Computed values

MnAlSi (I4mm), (110) surface, ending in MnAlSi over MnAlSi | r²SCAN | tensile surface stress averaged over directions 2.5 N/m
Pt2Al3 (P-3m1), (01-11) surface, ending in Al over Pt | r²SCAN | tensile surface stress averaged over directions 0.7 N/m
Fe3SnGe (10-11) surface (No. 166), top layer FeGe, then Sn | r²SCAN | tensile surface stress averaged over directions 2.3 N/m
Ba2Cu2CrF12 (0 0 1) surface (No. 2), top layer F, then F | r²SCAN | tensile surface stress averaged over directions 0.9 N/m
Sc5Rh (C2/m), (100) surface, ending in Sc over Sc and ScRh | r²SCAN | tensile surface stress averaged over directions 1.5 N/m
Sr2CoGe2O7 (1 0 0) surface (No. 113), top layer O, then Sr | r²SCAN+U | tensile surface stress averaged over directions 0.9 N/m
gamma-Cu3Sn (Fm-3m), (110) surface, ending in Cu3Sn over Cu3Sn | r²SCAN | tensile surface stress averaged over directions 2.6 N/m
Cs2Li3GaO4 (0 1 1) surface (No. 72), top layer Li, then O | r²SCAN | tensile surface stress averaged over directions 0.5 N/m